ωB97M-V//ωB97X-D3(BJ) gives cleavage of free MnF3⁺ into MnF2 and F with the charge retained on the F fragment (remark: not checked against measurements) a dissociation energy at 0 K of 8.66 eV.